Computed values

β-MnO2; PBE+U; density 5.01 g cm⁻³ [measured: density 5 g/cm³ (pyrolusite (beta, rutile type), approximate value)]
Y2MnCrO6 [P21/c]; r2SCAN+U; density 5.68 g cm⁻³; energy relative to competing phases 6 meV per atom
ThNi3Pt2 [Cmmm]; r2SCAN; density 14.19 g cm⁻³; energy relative to competing phases -13 meV per atom; cohesive energy E_c 5.89 eV atom⁻¹; N(E_F) 0.70 per eV per atom
YV6Ge6 [P6/mmm]; r2SCAN; density 6.92 g cm⁻³; cohesive energy E_c 4.73 eV atom⁻¹; N(E_F) 0.28 per eV per atom
LiPbIF2 [P4mm]; r2SCAN+rVV10; density 5.90 g cm⁻³; energy relative to competing phases 108 meV per atom; cohesive energy E_c 3.77 eV atom⁻¹
BaMn2Sn2 [I4/mmm]; r2SCAN; density 6.05 g cm⁻³; energy relative to competing phases -19 meV per atom; cohesive energy E_c 3.44 eV atom⁻¹; N(E_F) 0.14 per eV per atom
LiYbAs [Pnma]; r2SCAN+rVV10; density 7.23 g cm⁻³; energy relative to competing phases 8 meV per atom; cohesive energy E_c 3.52 eV atom⁻¹; N(E_F) 0.22 per eV per atom
TlBe2F5 [P31m]; r2SCAN+rVV10; density 5.11 g cm⁻³; energy relative to competing phases 11 meV per atom; cohesive energy E_c 4.95 eV atom⁻¹
Na2GeSe3 [Cc]; r2SCAN+rVV10; density 3.57 g cm⁻³; energy relative to competing phases 56 meV per atom; cohesive energy E_c 3.24 eV atom⁻¹ [measured: Na2GeSe3 (monoclinic, second modification): density 3.72 g/cm³ (calculated from lattice parameters, X-ray)]
NaCo2In9 [P6/mmm]; r2SCAN; density 7.04 g cm⁻³; energy relative to competing phases 11 meV per atom; cohesive energy E_c 2.74 eV atom⁻¹; N(E_F) 0.21 per eV per atom
SrTaSbO6 [P312]; r2SCAN; density 6.17 g cm⁻³; cohesive energy E_c 5.89 eV atom⁻¹
AgSn2SbTe4 [R-3m]; r2SCAN; density 6.66 g cm⁻³; energy relative to competing phases 23 meV per atom; cohesive energy E_c 2.79 eV atom⁻¹
TlCuF3 [I4/mcm]; r2SCAN; density 7.50 g cm⁻³; energy relative to competing phases -32 meV per atom; cohesive energy E_c 3.63 eV atom⁻¹
AgAlCl5 [C2/m]; r2SCAN+rVV10; density 2.53 g cm⁻³; energy relative to competing phases 42 meV per atom; cohesive energy E_c 3.18 eV atom⁻¹
RbCuFeF7 [P4mm]; r2SCAN; density 3.83 g cm⁻³; cohesive energy E_c 3.90 eV atom⁻¹
Sr(H2PO4)2·H2O [P-1]; r2SCAN+rVV10; density 2.57 g cm⁻³; energy relative to competing phases 9 meV per atom; cohesive energy E_c 4.64 eV atom⁻¹
EuBeSbO5 [C2/c]; r2SCAN; density 6.48 g cm⁻³; cohesive energy E_c 5.27 eV atom⁻¹
Ag2O3 [Fdd2]; r2SCAN; density 7.00 g cm⁻³; energy relative to competing phases 86 meV per atom; cohesive energy E_c 2.90 eV atom⁻¹ [measured: density 7.084 g/cm³]
GdSb2 [Cmce]; r2SCAN+rVV10; density 7.95 g cm⁻³; energy relative to competing phases 15 meV per atom; cohesive energy E_c 4.18 eV atom⁻¹; N(E_F) 0.25 per eV per atom
CsCl-type MgPd; r2SCAN; density 6.91 g cm⁻³; cohesive energy E_c 3.62 eV atom⁻¹; N(E_F) 0.399 per eV per atom
SnGe8Si [Cm]; r2SCAN; density 5.12 g cm⁻³; energy relative to competing phases 26 meV per atom; cohesive energy E_c 3.87 eV atom⁻¹
Fe8N7 [R-3m]; r2SCAN; density 5.57 g cm⁻³; cohesive energy E_c 4.80 eV atom⁻¹; N(E_F) 0.308 per eV per atom
Cs3BiTe4 [Cmc21]; PBE; density 4.51 g cm⁻³; cohesive energy E_c 2.44 eV atom⁻¹
YbCuP [P63/mmc]; r2SCAN; density 8.44 g cm⁻³; energy relative to competing phases -67 meV per atom; cohesive energy E_c 4.15 eV atom⁻¹; N(E_F) 0.43 per eV per atom
ScPtGe [F-43m]; r2SCAN; density 8.94 g cm⁻³; cohesive energy E_c 5.57 eV atom⁻¹; N(E_F) 0.846 per eV per atom
MnU2O6 [Immm]; PBEsol; density 9.77 g cm⁻³; N(E_F) 1.04 per eV per atom
LiPt4Ga2 [P42/mnm]; r2SCAN; density 13.16 g cm⁻³; cohesive energy E_c 4.85 eV atom⁻¹; N(E_F) 0.26 per eV per atom
Ni5SnAsP3 [Cmc21], spin-restricted; r2SCAN; density 7.08 g cm⁻³; cohesive energy E_c 4.34 eV atom⁻¹; N(E_F) 0.328 per eV per atom
Na2GeB6Bi [P-3m1]; r2SCAN+rVV10; density 4.29 g cm⁻³; energy relative to competing phases 154 meV per atom; cohesive energy E_c 4.68 eV atom⁻¹; N(E_F) 0.20 per eV per atom
K2AgBSe4 [P-1]; PBE; density 3.03 g cm⁻³; energy relative to competing phases 18 meV per atom; cohesive energy E_c 3.22 eV atom⁻¹
half-Heusler TiPdSn [F-43m]; r2SCAN; density 7.72 g cm⁻³; energy relative to competing phases -104 meV per atom; cohesive energy E_c 4.65 eV atom⁻¹
InSiI5 [Cmme]; r2SCAN+rVV10; density 4.01 g cm⁻³; energy relative to competing phases 145 meV per atom; cohesive energy E_c 2.46 eV atom⁻¹